First-principles data

Compound, Case, Theory, Remark, Result
amorphous phase of In-Ga-Zn-O with 2:1:3 cation stoichiometry, "O atom (bonded to 2 In and 1 Zn; to 2 In and 2 Zn without the defect; 3.10 Å from the defect) at interstitial H (charge +1; as a hydroxyl; nearest metals Zn at 2.5 Å, Zn at 2.5 Å, Zn at 2.6 Å, In at 2.7 Å and In at 3.2 Å)", LAK on r2SCAN geometries, such values missed their lab check; a learned potential made the glass; includes a lasting rearrangement of the glass, ¹⁷O QCC (C_Q) -3.69 MHz
a-GaZnO (Ga:Zn = 1:1), "O atom (bonded to 3 Ga; 3.00 Å from the defect) at an O vacancy holding one H (charge -1; as H on metal; the missing O was bonded to 2 Ga and 1 Zn; nearest metals Ga at 1.8 Å, Ga at 1.8 Å, Zn at 2.4 Å, Zn at 3.0 Å and Zn at 3.3 Å)", LAK on r2SCAN geometries, such values missed their lab check; a learned potential made the glass; metals trap two of the electrons, ¹⁷O QCC (C_Q) 5.15 MHz
a-InZnO (In:Zn = 1:3), "O atom (bonded to 1 In and 3 Zn; 3.43 Å from the defect) at an O vacancy holding one H (charge +1; as H on metal; the missing O was bonded to 1 In and 3 Zn; nearest metals Zn at 1.8 Å, Zn at 2.0 Å, In at 2.4 Å, Zn at 2.5 Å and Zn at 3.0 Å)", HSE06 on r2SCAN geometries, such values missed their lab check; a learned potential made the glass, ¹⁷O QCC (C_Q) 3.49 MHz
a-GaZnO (Ga:Zn = 2:1), "O atom (of a hydroxyl; neighbours Ga at 1.87 Å (which has 5 O), Ga at 1.98 Å (5 O); H at 0.980 Å; 0.98 Å from the defect) at interstitial H (charge +1; as a hydroxyl; nearest metals Ga at 2.4 Å, Zn at 2.5 Å, Ga at 2.6 Å, Ga at 3.0 Å and Ga at 3.1 Å)", LAK on r2SCAN geometries, such values missed their lab check; a learned potential made the glass, ¹⁷O QCC (C_Q) 7.04 MHz; asymmetry parameter of the nuclear quadrupole interaction 0.61
amorphous In-Zn oxide (In:Zn = 1:2), "O atom (bonded to 1 In and 3 Zn; 3.16 Å from the defect) at an O vacancy (charge +2; the missing O was bonded to 1 In and 3 Zn; nearest metals Zn at 1.8 Å, In at 2.5 Å, Zn at 2.5 Å, Zn at 2.6 Å and In at 3.3 Å)", r²SCAN, such values missed their lab check; a learned potential made the glass; includes a lasting rearrangement of the glass, ¹⁷O QCC (C_Q) 2.41 MHz; asymmetry parameter of the nuclear quadrupole interaction 0.47
amorphous phase of In-Ga-Zn-O with 10:1:1 cation stoichiometry, "O atom (bonded to 1 In and 3 Zn; 3.45 Å from the defect) at an O vacancy (charge 0; the missing O was bonded to 3 In and 1 Zn; nearest metals In at 2.1 Å, In at 2.1 Å, Zn at 2.6 Å, In at 2.9 Å and Zn at 3.7 Å)", HSE06 on r2SCAN geometries, such values missed their lab check; a learned potential made the glass, ¹⁷O QCC (C_Q) -2.38 MHz
a-InZnO (In:Zn = 2:1), "O atom (bonded to 3 In at 2.05 to 2.12 Å), undefected host, quenched structure no. 3", LAK on r2SCAN geometries, such values missed their lab check; a learned potential made the glass, ¹⁷O QCC (C_Q) 3.47 MHz
amorphous phase of In-Ga-Zn-O with 1:3:6 cation stoichiometry, "O atom (bonded to 1 Ga and 3 Zn; 3.27 Å from the defect) at interstitial H (charge -1; as H on metal; nearest metals Zn at 1.6 Å, Zn at 1.7 Å, Zn at 2.9 Å, Zn at 3.1 Å and Zn at 3.2 Å)", r²SCAN, such values missed their lab check; a learned potential made the glass; usually not the lowest form at this charge; includes a lasting rearrangement of the glass, ¹⁷O QCC (C_Q) -1.81 MHz; asymmetry parameter of the nuclear quadrupole interaction 0.81
amorphous phase of In-Ga-Zn-O with 3:1:2 cation stoichiometry, "O atom (bonded to 1 In and 2 Ga; 3.21 Å from the defect) at interstitial H (charge -1; as a hydroxyl; nearest metals Ga at 2.6 Å, In at 2.7 Å, In at 2.7 Å, Zn at 2.8 Å and Zn at 2.8 Å)", LAK on r2SCAN geometries, "such values missed their lab check; a learned potential made the glass; metals trap two of the electrons, and in HSE06 such forms are almost never as stable as charge +1; includes a lasting rearrangement of the glass", ¹⁷O QCC (C_Q) 5.15 MHz
a-InGaZnO4 (cooling rate 3 K/ps), "O atom (bonded to 3 In; 3.28 Å from the defect) at an O vacancy holding one H (charge -1; as H on metal; the missing O was bonded to 1 In, 1 Ga and 1 Zn; nearest metals Ga at 1.6 Å, In at 1.9 Å, Zn at 1.9 Å, Ga at 3.2 Å and In at 3.5 Å)", HSE06 on r2SCAN geometries, "such values missed their lab check; a learned potential made the glass; metals trap two of the electrons, and in HSE06 such forms are almost never as stable as charge +1; includes a lasting rearrangement of the glass", ¹⁷O QCC (C_Q) 4.79 MHz
a-InGaO (In:Ga = 2:1), "O atom (bonded to 3 In and 1 Ga at 1.91 to 2.43 Å), undefected host, quenched structure no. 8", r2SCAN with semicore states, such values missed their lab check; a learned potential made the glass, ¹⁷O QCC (C_Q) 3.94 MHz
amorphous In-Ga-Zn oxide (In:Ga:Zn = 2:1:2), "O atom (bonded to 3 In; 3.87 Å from the defect) at interstitial H (charge -1; as H on metal; nearest metals In at 1.8 Å, Zn at 1.9 Å, Ga at 2.7 Å, Zn at 2.8 Å and In at 3.6 Å)", HSE06 on r2SCAN geometries, such values missed their lab check; a learned potential made the glass; usually not the lowest form at this charge; includes a lasting rearrangement of the glass, ¹⁷O QCC (C_Q) 4.74 MHz
amorphous phase of In-Ga-Zn-O with 1:4:1 cation stoichiometry, "O atom (bonded to 1 In and 2 Ga; 2.69 Å from the defect) at an O vacancy holding two H (charge +2; as one H on metal and a hydroxyl; the missing O was bonded to 1 In, 1 Ga and 1 Zn; nearest metals Ga at 2.1 Å, Zn at 2.2 Å, In at 2.7 Å, Ga at 2.8 Å and Zn at 3.1 Å)", HSE06 on r2SCAN geometries, such values missed their lab check; a learned potential made the glass, ¹⁷O QCC (C_Q) 6.16 MHz
amorphous In-Ga oxide (In:Ga = 1:5), "O atom (bonded to 3 In and 1 Ga; 3.69 Å from the defect) at interstitial H (charge -1; as H on metal; nearest metals Ga at 1.6 Å, In at 2.0 Å, In at 3.3 Å, Ga at 3.4 Å and Ga at 3.5 Å)", r²SCAN, such values missed their lab check; a learned potential made the glass; usually not the lowest form at this charge, ¹⁷O QCC (C_Q) 2.81 MHz; asymmetry parameter of the nuclear quadrupole interaction 0.89
amorphous phase of In-Ga-Zn-O with 3:2:1 cation stoichiometry, "O atom (of a hydroxyl; neighbours Ga at 1.91 Å (which has 4 O), In at 2.34 Å (6 O); H at 0.972 Å; 0.97 Å from the defect) at an O vacancy holding two H (charge +2; as one H on metal and a hydroxyl; the missing O was bonded to 2 In and 1 Ga; nearest metals In at 2.0 Å, In at 2.1 Å, Ga at 2.8 Å, Ga at 3.0 Å and Ga at 3.4 Å)", LAK on r2SCAN geometries, "such values missed their lab check; a learned potential made the glass; the sign means little, as η is near 1", ¹⁷O QCC (C_Q) -5.98 MHz; asymmetry parameter of the nuclear quadrupole interaction 0.89
amorphous phase of In-Ga-Zn-O with 2:3:1 cation stoichiometry, "O atom (bonded to 1 In and 2 Ga; 2.68 Å from the defect) at an O vacancy (charge +2; the missing O was bonded to 1 In and 2 Ga; nearest metals In at 2.0 Å, Ga at 2.3 Å, Ga at 2.5 Å, Ga at 3.5 Å and Ga at 3.7 Å)", LAK on r2SCAN geometries, such values missed their lab check; a learned potential made the glass; includes a lasting rearrangement of the glass, ¹⁷O QCC (C_Q) 3.26 MHz
a-GaZnO (Ga:Zn = 5:1), "O atom (neighbours Ga at 1.94 Å (which has 4 O), Ga at 1.97 Å (5 O), Ga at 2.07 Å (5 O); 2.23 Å from the defect) at an O vacancy holding one H (charge +1; as H on metal; the missing O was bonded to 3 Ga; nearest metals Ga at 1.8 Å, Ga at 1.8 Å, Ga at 2.0 Å, Zn at 2.9 Å and Ga at 3.0 Å)", r²SCAN, such values missed their lab check; a learned potential made the glass, ¹⁷O QCC (C_Q) 6.79 MHz; asymmetry parameter of the nuclear quadrupole interaction 0.21
a-InGaO (In:Ga = 1:2), "O atom (bonded to 3 Ga; 3.50 Å from the defect) at interstitial H (charge -1; as a hydroxyl; nearest metals Ga at 2.5 Å, Ga at 2.6 Å, In at 2.8 Å, In at 3.0 Å and In at 3.1 Å)", LAK on r2SCAN geometries, "such values missed their lab check; a learned potential made the glass; metals trap two of the electrons, and in HSE06 such forms are almost never as stable as charge +1; includes a lasting rearrangement of the glass", ¹⁷O QCC (C_Q) 5.36 MHz
amorphous In-Zn oxide (In:Zn = 1:5), "O atom (neighbours Zn at 1.98 Å (which has 4 O), Zn at 2.00 Å (4 O), Zn at 2.11 Å (2 O), In at 2.11 Å (5 O); H at 2.30 Å; 2.3 Å from the defect) at an O vacancy with one H 2.3 Å away (charge -1; as H on metal; the missing O was bonded to 1 In and 4 Zn; the metals nearest to the vacant site are Zn at 1.5 Å, Zn at 1.7 Å, Zn at 2.0 Å, Zn at 2.4 Å and In at 2.4 Å)", LAK on r2SCAN geometries, "such values missed their lab check; a learned potential made the glass; it may ionize in a larger cell; metals trap two of the electrons, and in HSE06 such forms are almost never as stable as charge +1; the sign means little, as η is near 1", ¹⁷O QCC (C_Q) 2.09 MHz; asymmetry parameter of the nuclear quadrupole interaction 0.90
a-GaZnO (Ga:Zn = 1:2), "O atom (bonded to 4 Zn; 3.89 Å from the defect) at interstitial H (charge -1; as H on metal; nearest metals Zn at 1.6 Å, Zn at 2.0 Å, Zn at 2.7 Å, Zn at 2.9 Å and Zn at 3.0 Å)", HSE06 on r2SCAN geometries, such values missed their lab check; a learned potential made the glass; usually not the lowest form at this charge; includes a lasting rearrangement of the glass, ¹⁷O QCC (C_Q) 1.28 MHz
amorphous phase of In-Ga-Zn-O with 5:1:6 cation stoichiometry, "O atom (bonded to 1 In and 3 Zn; 2.90 Å from the defect) at an O vacancy with one H 2.7 Å away (charge -1; as H on metal; the missing O was bonded to 1 In and 3 Zn; the metals nearest to the vacant site are Zn at 1.6 Å, Zn at 1.8 Å, In at 2.0 Å, Zn at 2.2 Å and Zn at 3.1 Å)", r²SCAN, "such values missed their lab check; a learned potential made the glass; it may ionize in a larger cell; metals trap two of the electrons, and in HSE06 such forms are almost never as stable as charge +1", ¹⁷O QCC (C_Q) -2.78 MHz; asymmetry parameter of the nuclear quadrupole interaction 0.43
non-crystalline In2O3, "O atom (bonded to 3 In; 2.04 Å from the defect) at an O vacancy (charge +2; the missing O was bonded to 3 In; nearest metals In at 2.2 Å, In at 2.3 Å, In at 2.4 Å, In at 3.1 Å and In at 3.2 Å)", LAK on r2SCAN geometries, "such values missed their lab check; a learned potential made the glass; the sign means little, as η is near 1", ¹⁷O QCC (C_Q) 3.73 MHz
amorphous phase of In-Ga-Zn-O with 3:1:1 cation stoichiometry, "O atom (bonded to 4 In at 2.10 to 2.29 Å), undefected host, quenched structure no. 6", r2SCAN with semicore states, such values missed their lab check; a learned potential made the glass, ¹⁷O QCC (C_Q) 2.25 MHz
a-InZnO (In:Zn = 5:1), "O atom (bonded to 4 In; 3.60 Å from the defect) at an O vacancy (charge 0; the missing O was bonded to 2 In and 1 Zn; nearest metals In at 1.2 Å, In at 2.1 Å, Zn at 2.2 Å, Zn at 3.1 Å and In at 3.4 Å)", LAK on r2SCAN geometries, such values missed their lab check; a learned potential made the glass, ¹⁷O QCC (C_Q) 3.17 MHz